DFT results

formula & system & method & H–O bond length at the defect (96-site supercell, single k-point) [Å] & d(H···O) to the closest acceptor faced by the defect H (96-site supercell, 1 k-point) [Å] \\
\hline
zircon-type ZrSiO4 & H_i–La_Zr pair, charge state 0, C1 symmetry & HSE06 at r²SCAN's lattice & 0.991 & 1.848 \\